DFT results

At the r²SCAN level, CuIrSrO5 [#15] shows a minimum nearest-neighbour distance of 1.859 Å.
At the RS-DDH level, the point defect C_{O} (site 3 of 4) in monoclinic TaLaO4 [#14] (with 6.25% carbon) shows a calculated maximum gap around the Fermi energy of 2.728 eV, a calculated ε(lowest unoccupied) − ε(highest occupied) of 2.728 eV, a total magnetic moment per cell of 2 μ_B and a maximum site-projected spin moment of 0.713 μ_B.
At the r²SCAN level, the point defect Gd_{Y} in NiPt3Y2Ge4 [#21] (1 out of 6) shows an average DOS within approximately ±0.4 eV of the Fermi level of 0.509 states/eV per atom, a spin polarization P close to the Fermi level of -1.60 %, a total magnetic moment per cell of 7.365 μ_B and a maximum site-projected spin moment of 7.130 μ_B.
At the r2SCAN+rVV10 level, the point defect Co_{Zn} (site 4 of 7) in ordered Mg0.125Zn0.875O [#160] (1 out of 21) shows a calculated maximum gap around the Fermi energy of 0.676 eV and a calculated ε(lowest unoccupied) − ε(highest occupied) of 0.080 eV.
At the HSE06 level, Ga3IrScY2Ge2 [#38] shows an average DOS within approximately ±0.4 eV of the Fermi level of 0.222 states/eV per atom.
At the r²SCAN level, the point defect Fe_{Re} in AgReF6 [#148] (1 out of 4) shows a unit-cell parameter a of 5.208 Å, a c lattice constant of 15.10 Å, an average distance from the dopant site to its 6 nearest neighbors of 1.905 Å and a change in average atomic volume of -2.176 %.
According to r²SCAN, the point defect Ge_{W}^× in W3Ge [#223] (supercell size: 32 atoms) has a mean radial displacement of the defect's first coordination shell (positive outward) of 0.016 Å and a maximum host-atom displacement Δr_max of 0.065 Å.
According to LDA, AuPtCaSr [#216] has a stiffness matrix element C44 of 35.59 GPa, a VRH Poisson's ratio of 0.312, a polycrystalline longitudinal sound velocity of 3.457 km/s, a speed of sound (shear waves, polycrystal) of 1.807 km/s and an elastic-constant Debye temperature TD of 213.3 K.
According to PBEsol, a film with its surfaces parallel to the (010) planes of Rh3ScY2 (approx. thickness: 14 Å, orientation: {110} (parent cubic basis), substitution: Ir for outermost Rh) has a WF of 3.49 eV.
According to HSE12, Bi2NbCaO8 [#65] has an average DOS within approximately ±0.4 eV of the Fermi level of 0.119 states/eV per atom.
At the r²SCAN level, the point defect Cr_{Fe} in a sheet of Ga2Fe2S5 (1 out of 8) (remark: not the ground state) shows a unit-cell parameter a of 3.560 Å, a thickness excluding van der Waals radii of 11.43 Å, an average distance from the dopant site to its 7 nearest neighbors of 2.473 Å and a relative change in area per atom of 2.339 %.
At the PBEsol level, a (110) film of YPdNiIn (about 9 Å thick, with Pb for the outermost In) shows a WF of 3.44 eV.
According to r2SCANh, MgAs2P2 [#14] has a strong optical absorption onset E_onset at 10 μm⁻¹ of 2.379 eV, a 589 nm reflectivity of 32.09 %, a refractive index at 589 nm of 3.599, an optical constant k at λ = 589 nm of 0.221, a refractive index at 193 nm of 2.227 and an optical constant k at λ = 193 nm of 2.666.
According to r²SCAN, the point defect As_{Sc}^× (next to 3 As and 3 Te) in Sc8SiAs3Te4 [#166] (supercell size: 32 atoms, reference: pure elements) has a formation enthalpy of 3.75 eV.
According to PBEsol, MoV8 [#139] has an average DOS within approximately ±0.2 eV of the Fermi level of 1.478 states/eV per atom, a Voigt–Reuss–Hill shear modulus of 45.11 GPa, a modulus of elasticity (Hill average) of 126.1 GPa, a stiffness matrix element C11 of 318.1 GPa, a stiffness matrix element C12 of 152.8 GPa and a stiffness matrix element C13 of 145.1 GPa.
According to EV93, a film with its surfaces parallel to the (001) planes of CuBa2P2O8 (~13 Å thick) (remark: not the ground state) has a total magnetic moment per atom of 0.08 Bohr magnetons per atom.
At the MS-PBEl level, BaPt2Al2 [I4/mmm] shows an average DOS within approximately ±0.4 eV of the Fermi level of 0.454 states/eV per atom.
According to HISS, InAgAu(110) surface [#107] (6.7 Å thick) (remark: doubtful) has a WF of 4.32 eV.
According to r²SCAN, Cd substituting for Si in C40 CrSi2 [P6222] (16.7% Cd) has a unit-cell parameter a of 4.560 Å, a c lattice constant of 6.434 Å, an average distance from the dopant site to its 10 nearest neighbors of 2.627 Å and a change in average atomic volume of 11.03 %.
According to HSE06, Al2CuAgSe4(100) surface [#121] (14.0 Å thick) has a calculated min. direct gap of 1.556 eV.
According to TPSS, a sheet of In2AlGaS3Se (remark: doubtful) has an electron affinity of 4.10 eV.
According to HSE06, Zn2Pd8Sb(110) surface [#12] (3.9 Å thick) has a calculated Eg of 0.00 eV.
According to r²SCAN, the point defect Sb_{Te} (site 5 of 5) in ordered Mg0.2Hg0.8Te [#8] (1 out of 15) has a unit-cell parameter a of 15.33 Å, a lattice parameter b of 4.619 Å, a c lattice constant of 11.33 Å, an average distance from the dopant site to its 4 nearest neighbors of 2.738 Å and a change in average atomic volume of -0.360 %.
At the WC level, Ta3Pt4 [I4/mmm] shows a calculated Eg of 0.00 eV.